Computed values

Calculations on a (11-20)-oriented WC-type niobium mononitride surface (P-6m2, hexagonal) (8.9 Å film) with LDA yield a WF of 4.42 eV. Measurements on NbN (phase not stated) find a work function of 3.92 eV.

With PBEsol, we obtain for the (110) surface of L10 CoPt (P4/mmm) (9.4 Å film) a WF of 5.23 eV.

With PW91, we obtain for a (001)-oriented Au3Cd2 surface (C2/m, monoclinic) (4.7 Å film) a WF of 4.07 eV.

Calculations on a nanosheet of SSbScTe2 (R3m, rhombohedral) (2 layers) with PBEsol (remark: doubtful) yield a WF of 3.26 eV.